Calculated properties

We ran r2SCAN meta-GGA on CoNbB2 (Pnma) (non-spin-polarized) and found that its formation enthalpy is -0.60 eV/atom. When ZnMo2N (Cmcm) is calculated with DFT (PBE), the formation enthalpy is -0.12 eV/atom. When Li3Ni4F18 (P321) is calculated with r²SCAN+U, the formation enthalpy is -1.95 eV/atom. When BeNiMn2 (Pmma) is calculated with r²SCAN+rVV10, the formation enthalpy is -0.11 eV/atom. We ran HSE06 hybrid DFT on CdTlO2Cl (C2/m) and found that its formation enthalpy is -0.81 eV/atom. We ran r2SCAN meta-GGA on Fe3CuNa2O8 (C2/m) and found that its formation enthalpy is -1.43 eV/atom. When PdCsF3 (R-3m) is calculated with HSE06 hybrid DFT, the formation enthalpy is -2.01 eV/atom. We ran r²SCAN+rVV10 on yttrium(III) telluride (Pnma) and found that its formation enthalpy is -1.66 eV/atom.